We ran RPBE//rev-vdW-DF2 on the reaction CHC* → CH* + C* on Ru/Si-terminated CsCl-type RuSi(110) precovered with 14.4 Si per nm² (surface cell area 0.97 nm²) (remark: the surface itself rearranges; an adsorbed state may be short-lived) and found that its reverse E_a relative to isolated adsorbed products is 2.74 eV. When a Cl atom (in Cl3Ti; bonded to Ti; one of 3 alike) of the adsorbed product of the step O-H* + TiCl4 → O-TiCl3* + HCl on wurtzite ZnO(10-10) hydroxylated to 3.0 terminal and 3.0 bridging OH plus 3.0 adsorbed H2O per nm² (θ = 0.75 nm⁻²) is calculated with r2SCAN+rVV10 (remark: the product may have lower forms), the r(Cl-Ti) is 2.32 Å and the perpendicular height above the outermost heavy atom of the adsorbate-free substrate is 1.4 Å. We ran DD-r2SCAN on an Os atom occupying a Mg lattice site (OsMg) in rock-salt MgO (total magnetic moment 2 μB for q = +2 and 1 μB for q = +1) (remark: such values missed their lab check) and found that its vertical optical emission energy, conduction band to defect, charge +2 before capture is 3.84 eV, its vertical excitation energy from the defect level to the CBM, initial charge state +1 is 6.33 eV, its vertical PL energy, valence band hole captured by the defect at q = +1 is 2.29 eV and its Franck-Condon photoionization energy for hole release from charge +2 is 4.78 eV. We ran HSE06 on r2SCAN geometries on Ga-core undissociated 60° dislocation with Te on the As site, in GaAs [No. 216] (Burgers vector 1/2⟨110⟩, line along ⟨110⟩, glide plane (111), core structure: glide set, with a 5/7 ring and a single period, one defect per 16.0 Å of line) (remark: the same calculation in r2SCAN missed its lab check in Si; includes the potential of a charged line, which depends on the cell) and found that its segregation energy to the dislocation with E_F at VBM + 0.17 eV, sign chosen so that positive means attraction is 0.29 eV and its segregation energy to the dislocation with E_F at VBM + 1.08 eV, sign chosen so that positive means attraction is 0.53 eV. We ran DD-PBE0 on HSE06 geometries on the Mn-vacancy pair (MnGa–VGa) in hexagonal GaN (charge -3, spin 2, about Cs symmetry, nucleus: Ga with 4 N at 1.93 to 1.96 Å, 3.27 Å from the atom with the most spin, mean of 2 alike) (remark: may be spin-contaminated; the isotropic part lacks core polarization) and found that its Fermi contact term for ⁶⁹Ga is 10.4 MHz and its axial hyperfine coupling constant b of ⁶⁹Ga (with A∥ = a + 2b) is 0.69 MHz. When Ge on Zr's site next to Ge on Zr's site in monoclinic ZrO2 [P21/c] (charge -2) is calculated with r2SCAN (remark: such values missed their lab check, which had only other elements), the initial-state chemical shift of the zirconium 3d binding energy for one atom 2.8 Å from the centre of the defect, referenced to the perfect lattice is -0.25 eV, the initial-state chemical shift of the zirconium 3d binding energy for one atom 3.1 Å from the centre of the defect, referenced to the perfect lattice is -0.44 eV, the initial-state chemical shift of the zirconium 3d binding energy for one atom 4.0 Å from the centre of the defect, referenced to the perfect lattice is -0.50 eV and the initial-state chemical shift of the zirconium 3d binding energy for one atom 4.4 Å from the centre of the defect, referenced to the perfect lattice is -0.48 eV. When a surface Si atom (bonded to 3 N, and to Si of the adsorbate; 0.1 Å below the adsorbate-free surface's top heavy atom) beside the adsorbed product of the step SiCl3* → SiCl2* + Cl* (earlier: Si2Cl6 dissociates at its bond to SiCl3; SiCl3 = trichlorosilyl) on bare β-Si3N4(0001) (coverage 0.67 per nm²) is calculated with PBEsol ΔSCF on r2SCAN+rVV10 geometries (remark: its lab check passed, but had no case like this; the surface is metastable, as it has a lower form; the product may have lower forms), the Si 2p3/2 binding energy (referenced to the vacuum level of the adsorbate-free surface, calibrated to one measured line) is 107.01 eV and the ΔE_B(Si 2p3/2) relative to the substrate line is 0.29 eV. We ran harmonic transition-state theory on rev-vdW-DF2 on the reaction MoO(acac)2(OH)* + H* → MoO(acac)2* + H2O* on Mo(111) (acac: acetylacetonate) (remark: this method missed its lab check on barriers; close to its periodic image, so may depend on the cell's size; the barrier may be far too high, as the path may not begin at the reactant's lowest pose; only an estimate, as no saddle converged) and found that its log10(k_f/s⁻¹) at 200 °C, per site at unit coverages is -17.4, its log10(k_f/s⁻¹) at 300 °C, per site at unit coverages is -12.1 and its log10(k_f/s⁻¹) at 400 °C, per site at unit coverages is -8.3. We ran r2SCAN on an oxygen–zirconium divacancy (VO–VZr) in ordered Hf0.5Zr0.5O2 [No. 7] (O site, CN = 2 Hf + 2 Zr, ⟨d⟩ = 2.19 Å, M = 0 μB (q = +2) and 1 μB (q = +1), metastable geometry for q = +1) (remark: a lower electronic state was found; one vibration describes it poorly; the carrier changes its orbital on the way; from an extrapolated curve; such barriers missed their lab check, and real ones can be far lower) and found that its classical e⁻ capture barrier (CCD curve crossing, q_initial = +2) is 0.00 eV. We ran RPBE//r2SCAN+rVV10 on the reaction InCl(g) → InCl* (adsorption of a growth species) on adsorbate-free GaSb(110) (1.58 nm² surface cell) (remark: not checked against measurements) and found that its energy of adsorption (negative when energetically favourable) is -0.56 eV. When AlI2 adsorbed on Al/Co-terminated CoAl(110) precovered with 6.6 Cl per nm² (0.91 nm² cell) is calculated with rev-vdW-DF2 (remark: an adsorbed state may be short-lived), the minimum bond length from adsorbed-species aluminum to surface cobalt is 2.33 Å, the shortest bond from adsorbate Al to surface Al is 3.00 Å, the minimum bond length from adsorbed-species iodine to surface cobalt is 2.64 Å, the minimum bond length from adsorbed-species iodine to surface aluminum is 3.17 Å and the d_max(Al-I) within the adsorbate is 2.84 Å. We ran ωB97M-V/SMD//B3LYP-D4 on TS2 of Si–Ge bond oxidation by H2O2(aq), SiH2(GeH3)–GeH3 model cluster of SiGe (6 further explicit waters, etchant at 1 mol/L, multistep oxidation; at this point: Ge-O forms, Si-Ge breaks, O-O breaks and 3 H transfers) and found that its Si(central)–Ge(leaving) Wiberg index is 0.63, its partial charge on the central Si from IAO population analysis is 0.61 e and its IAO charge q(Ge) of the leaving atom is 0.09 e. We ran PBEsol on the band of the Hf-Cl stretch of Cl bonded to Hf (one mode per cell) at the reacting site before the step (O)2HfCl2* + H2O → (O)2HfCl(OH)* + HCl (earlier: HfCl4 binds at O-H and loses Cl as HCl, then the grafted group loses Cl as HCl to another O-H) on amorphous SiO2 with a surface OH density of 4.1 nm⁻² (cell area 1.5 nm²) (remark: such values missed their lab check in r2SCAN+rVV10; one small patch, and a learned potential made the glass; less sure, as it couples to atoms that were held) and found that its harmonic frequency is 393 cm⁻¹. When the reaction Ru(Me-amd)2(CO)2* → Ru(Me-amd)(CO)2* + Me-amd* on Ru(10-15) precovered with 1.8 Me-amd per nm² (1.69 nm² cell, Me-amd: N,N'-dimethylacetamidinate) is calculated with rev-vdW-DF2 (remark: the barrier may be far too high, as the path may not begin at the reactant's lowest pose), the r(Ru···N) of the scissile bond in the transition structure is 2.70 Å, the magnitude of the imaginary vibrational wavenumber at the saddle point, slab kept rigid is 80 cm⁻¹, the net charge on the adsorbate at the saddle point (Bader partitioning) is -1.41 e and the ΔZPE‡ (forward) is -0.05 eV. We ran HSE06 on r2SCAN geometries on an O atom (bonded to 1 Ga and 2 Zn; 1.61 Å from the defect) at interstitial H (charge +1; as a hydroxyl; nearest metals Ga at 2.4 Å, Ga at 2.6 Å, Zn at 2.6 Å, Ga at 2.6 Å and Zn at 3.2 Å) in amorphous Ga-Zn-O with Ga:Zn = 2:1 (remark: such values missed their lab check; a learned potential made the glass) and found that its C_Q (e²qQ/h) of ¹⁷O is -3.57 MHz. We ran PBEsol + harmonic transition-state theory on rescaled r2SCAN geometries and vibrations on Br_i migration in IrAl [No. 221] (remark: not checked against measurements; the real crystal is probably full of vacancies, unlike this ideal one; the small cell strains the interstitial, raising its energy; the small cell strains the saddle, raising its energy; the path seems to pass a lower site, so the real barrier is higher; most of the impurity would be trapped at vacancies, so a measured diffusivity would be lower) and found that its base-10 logarithm of the diffusivity D (m²/s) at 100 °C is -21.3, its base-10 logarithm of the diffusivity D (m²/s) at 400 °C is -15.1, its base-10 logarithm of the diffusivity D (m²/s) at 800 °C is -12.3, its apparent activation energy of the diffusion coefficient at 400 °C is 1.03 eV and its common logarithm of the diffusion frequency factor D₀ in m²/s at 400 °C is -7.4. When TiCpCl3 adsorbed on Al-terminated Al3Ti(110) precovered with 5.0 C2H5 per nm² (1.4 nm² cell) is calculated with rev-vdW-DF2 (remark: this method missed its lab check on clean surfaces), the E_ads (negative if bound) is -0.47 eV. We ran harmonic transition-state theory on rev-vdW-DF2 on the reaction H2O* + O* → 2 OH* on Al/Rh-terminated RhAl(110) precovered with 6.9 Al(CH3) per nm² (surface cell area 1.01 nm²) (remark: this method missed its lab check on clean surfaces' barriers; an adsorbed state may be short-lived; the surface itself rearranges; the layer rearranges into a higher form than its reference, and a lower one may exist) and found that its log10(k_f/s⁻¹) at 200 °C, per site at unit coverages is 4.2, its log10(k_f/s⁻¹) at 300 °C, per site at unit coverages is 5.1 and its log10(k_f/s⁻¹) at 400 °C, per site at unit coverages is 5.8. We ran RPBE//r2SCAN+rVV10 on the reaction AlCl3(g) → AlCl2* + Cl* (dissociative adsorption; AlCl2 goes to the N atom and Cl to the Al atom) at two bonded surface atoms (bare Al and bare N) on clean AlN(11-20) slab (1.07 nm² supercell) (remark: r2SCAN+rVV10 missed its lab check on barriers) and found that its activation energy from the adsorbed state is 2.70 eV, its ΔE‡ relative to separated reactants is 0.34 eV and its E_b,rev from an intermediate state is 2.68 eV. When the gas-phase dissociative electron attachment e⁻ + RuH(hfac)(CO)2 → RuH(CO)2 + hfac⁻ (hfac: hexafluoroacetylacetonato) is calculated with PBE0-D3(BJ)//ωB97X-D3(BJ) (remark: not checked against measurements), the thermochemical threshold at 0 K is 0.74 eV. When V_O in amorphous Ga-Zn-O (Ga:Zn = 1:2 at. ratio) (site average) is calculated with HSE06 (relaxed in HSE06) (remark: a learned potential made the glass; not checked against measurements; the RPA puts such levels lower in energy), the E_c − ε(0/2+) is 0.25 eV and the trap depth below E_C of the (+2/0) level, after any downhill migration hop in each charge state is 0.14 eV. When a neutral In atom on Ga's site in clean GaSb(110) (1.58 nm² cell) is calculated with rev-vdW-DF2//r2SCAN+rVV10 (remark: r2SCAN+rVV10 missed its lab check), the E_seg (layer 6 → top layer), negative if favorable is -0.19 eV, the segregation energy from the 6th to the 2nd atomic layer, negative if favorable is -0.12 eV, the segregation energy from the 6th to the 3rd atomic layer, negative if favorable is 0.00 eV and the segregation energy from layer 6 to layer 4, negative if favorable is -0.01 eV. We ran RPBE//rev-vdW-DF2 on hydrogen transfer from adsorbed Ta(CH3)3(NH3)Cl2 to the N-terminated ε-TaN(10-11) surface to form adsorbed Ta(CH3)3(NH2)Cl2 (remark: the barrier may be far too high, as the path may not begin at the reactant's lowest pose; only an estimate, as no saddle converged; further bonds break past the saddle) and found that its transition-state energy relative to the adsorbed reactant is 1.52 eV. We ran r2SCAN on an In atom (bonded to 6 O at 2.08 to 2.31 Å) in amorphous phase of In-Ga-Zn-O with 3:1:1 cation stoichiometry (no defects, quench #8) (remark: such values missed their lab check, which had only other elements; a learned potential made the glass) and found that its ¹¹⁵In quadrupolar coupling constant C_Q is -195 MHz and its quadrupole asymmetry parameter η is 0.57. We ran LDA on r2SCAN+rVV10 geometries on a shorted capacitor of polar (Pca21) ZrO2 (001) between WSi2(110) electrodes (8 cation planes thick, tetragonal WSi2 strained to fit the film, abrupt single-domain model, polarization counted from cubic fluorite) (remark: not checked against measurements; the electrode is strained by up to 7.2%) and found that its through-thickness electric field in the film (positive along P, negative against it) is 5.7 MV/cm. We ran ωB97X-D3(BJ) on the protonolysis reaction SiH2I2(g) + CH3CH2OH(g) → SiHI2OCH2CH3(g) + H2(g) and found that its distance between the newly bonded Si and O atoms in the first product is 1.62 Å, its MBO of the newly formed Si–O bond in product 1 is 1.28, its charge on Si in the first product from Hirshfeld population analysis is 0.32 e, its H–H bond distance (new bond, second product) is 0.76 Å and its second-product Mayer bond order for the new H-H bond is 1.00. When an Al atom (bonded to 4 O at 1.75 to 1.94 Å and 1 Al at 2.67 Å; 2.7 Å from the defect's centre; 5.3 Å into the amorphous Al2O3 from the interface) at an O vacancy (charge -2; 5.2 Å into the amorphous Al2O3 from the interface) in a stack of all-amorphous Al2O3-on-SiO2 stack is calculated with PBEsol ΔSCF on HSE06 geometries (remark: atoms' shifts narrowly missed their lab check; one small model of the interface; the frozen core made Al's shifts 12% off in test molecules), the Al 2p BE shift (reference: mean peak position inside the amorphous Al2O3, defect absent) is -1.48 eV, the Al 2p initial-state shift with respect to the average binding energy in the interior of the amorphous Al2O3 without the defect is -0.82 eV and the Al 2p CLS, screening part (ref. mean line inside defect-free a-Al2O3) is -0.66 eV. When an O atom (bonded to 2 In, 1 Ga and 1 Zn at 1.87 to 2.24 Å) in amorphous In-Ga-Zn oxide (In:Ga:Zn = 2:3:1) (defect-free, quenched sample 7) is calculated with HSE06 on r2SCAN geometries (remark: such values missed their lab check; a learned potential made the glass), the C_Q (e²qQ/h) of ¹⁷O is 4.23 MHz. We ran ωB97M-V/SMD//B3LYP-D4 with 12 explicit outer waters on the [MoO3Cl2(H2O)]²⁻, H⁺/[MoOCl2(OH)3]²⁻ couple in aqueous solution (remark: the method's mean absolute error on like measurements is 0.19 V) and found that its standard reduction potential vs. SHE is 0.22 V. We ran HSE06 on r2SCAN+rVV10 geometries on layered hexagonal (held flat) GaN with Li on 4.17% of the cation sites and Nb on 4.17% of the cation sites (stress-free, one quasi-random Ga44Li2Nb2N48 cell) (remark: this method missed its lab check) and found that its calculated band gap (counting any defect levels) is 2.59 eV. We ran r2SCAN on an O atom (bonded to 3 In and 1 Zn; 2.68 Å from the defect) at an O vacancy holding one H (charge -1; as H on metal; the missing O was bonded to 2 In, 1 Ga and 1 Zn; nearest metals Ga at 1.8 Å, In at 2.1 Å, In at 2.2 Å, Zn at 2.2 Å and In at 3.5 Å) in amorphous phase of In-Ga-Zn-O with 5:1:3 cation stoichiometry (remark: not checked against measurements; a learned potential made the glass; it may ionize in a larger cell; metals trap two of the electrons, and in HSE06 such forms are almost never as stable as charge +1; without the cell's charged background, about 0.2 eV higher per unit of positive charge; with the core hole its sign may differ) and found that its initial-state ΔBE(O 1s) vs. the O mean in the defect-free film is -0.29 eV and its initial-state O 1s core-level binding energy shift relative to the same atom in the defect-free structure is -0.14 eV. We ran r2SCAN on HSE06 geometries on the Au-Te pair (AuSi–TeSi) in diamond cubic Si (charge 0, spin 1/2, about Cs symmetry, nucleus: Si with 3 Si at 2.32 to 2.36 Å and 1 Au at 2.37 Å, 2.37 Å from the atom with the most spin, mean of 2 alike) and found that its Voronoi atomic spin population ρ is 0.180 electrons.